First-principles data

One Kr atom in Nb$_{2}$O$_{5}$ in non-crystalline form (guest stationary in the most stable position of one cell, its centre 2.71 Å from the nearest atom of the empty glass, nearest guest–host pair Kr–O at 2.90 Å) was studied in r²SCAN+rVV10 (remark: a learned potential made the glass), where its Bader charge of Kr equals 0.02 e, its largest displacement of an atom of the glass equals 0.31 Å and its strain energy of the glass equals 0.19 eV. One Kr atom in GeS$_{2}$ in non-crystalline form (guest stationary in the most stable position of one cell, its centre 3.35 Å from the nearest atom of the empty glass, nearest guest–host pair Kr–S at 3.43 Å) was studied in r²SCAN+rVV10 (remark: a learned potential made the glass), where its Bader charge of Kr equals 0.00 e, its largest displacement of an atom of the glass equals 0.15 Å and its strain energy of the glass equals 0.03 eV. Within r²SCAN+rVV10, one Kr atom in organosilicate glass (SiCOH) with CH3/Si = 1 (Si$_{22}$C$_{22}$O$_{33}$H$_{66}$ model) (saddle-point configuration at one amorphous cell's bottleneck, nearest atom 1.63 Å from the bottleneck center in the gas-free matrix, minimum penetrant–matrix distance Kr–H 2.71 Å) (remark: the glass is a bond-switching model) is found to have a Bader charge of Kr of 0.00 e, a largest displacement of an atom of the glass of 1.28 Å and a strain energy of the glass of 0.21 eV. Within r²SCAN+rVV10, one Kr atom in amorphous ZrSiO4 (at one cell's bottleneck, in a ring of 5 Zr, 4 Si and 9 O atoms, centred 1.84 Å from the nearest atom of the undisturbed glass, closest contact Kr to O 2.63 Å, at the transition state) (remark: a learned potential made the glass; bonds of the glass change) is found to have a Bader charge of Kr of 0.02 e, a largest displacement of an atom of the glass of 1.35 Å and a strain energy of the glass of 1.26 eV. One Kr atom in InGaZnO$_{4}$ in non-crystalline form (saddle-point configuration at one amorphous cell's bottleneck, nearest atom 1.64 Å from the bottleneck center in the gas-free matrix, minimum penetrant–matrix distance Kr–Zn 2.60 Å) was studied in r²SCAN+rVV10 (remark: a learned potential made the glass; bonds of the glass change; the gas only turns or shifts at the saddle; one of the path's saddles is unconfirmed, so the barrier may be too low; a lower path may be missing), where its Bader charge of Kr equals 0.01 e, its largest displacement of an atom of the glass equals 1.67 Å, its strain energy of the glass equals 3.02 eV and its strain energy that stays once the gas is removed equals 0.54 eV.